rev-vdW-DF2 gives an ordered monolayer of the amine C4H11N (R-NH2 → RNH2*, R = butyl) on (111) face of bare nickel (remark: not checked against measurements; a small difference, which magnifies errors) a ΔE_rxn per additional molecule for a coverage change from 3.85 to 4.81 nm⁻² (exothermic if negative) of -1.0 eV and a ΔE_rxn per additional molecule for a coverage change from 4.81 to 5.50 nm⁻² (exothermic if negative) of -0.3 eV.
HSE06 on r²SCAN geometries gives an O atom (bonded to 4 In; 3.52 Å from the defect) at an O vacancy holding one H (charge -1; as H on metal; the missing O was bonded to 3 In; nearest metals In at 1.7 Å, In at 1.9 Å, In at 2.2 Å, In at 3.3 Å and In at 3.7 Å) in In2O3 (amorphous) (remark: such values missed their lab check; a learned potential made the glass; the structure isn't a minimum in HSE06; it may ionize in a larger cell; metals trap two of the electrons, and in HSE06 such forms are almost never as stable as charge +1; the sign means little, as η is near 1) an electric quadrupole coupling constant C_Q of the O-17 nucleus of 2.85 MHz.
optB88-vdW//rev-vdW-DF2 predicts that the SiCl3OC(CH3)(CHC(CH3)(O))* → acac* + SiCl3* step on ScSi(010) (Sc/Si termination, axes c < a < b) (acac: acetylacetonate) (remark: the same calculation in rev-vdW-DF2 missed its lab check; a lower, chelated state may have been missed; the path may rise further; it probably has a faster way to split; only an estimate, as no saddle converged) has an Ea from the adsorbed reactant of 0.06 eV.
optB88-vdW//rev-vdW-DF2 gives cyclo[CH(CH2CH3)CH2CH2CH2CH2]/Ni2Al3(10-11) adsorption system (Al-terminated surface) (remark: the same calculation in rev-vdW-DF2 missed its lab check) an adsorption energy, with more negative values meaning stronger binding of -0.69 eV and a formation energy relative to CH4(g) and H2(g) of 3.96 eV.